We ran CCSD(T)//PBE0-D3(BJ) on the gas-phase reaction S(NEt2)2 → S(NHEt)(NEt2) + C2H4 (remark: not checked against measurements) and found that its reaction enthalpy at 298 K is 76.0 kJ/mol.

We ran HSE06 on LaNiZn (space group P-62m) (r2SCAN structure) and found that its ballistic conductance per area (across the (0001) plane) is 0.587 ×10¹⁵ S/m², its ballistic conductance per area (across the (10-10) plane) is 0.384 ×10¹⁵ S/m², its ballistic conductance per area (across the (11-20) plane) is 0.386 ×10¹⁵ S/m² and its ballistic conductance per area (across the (10-11) plane) is 0.564 ×10¹⁵ S/m².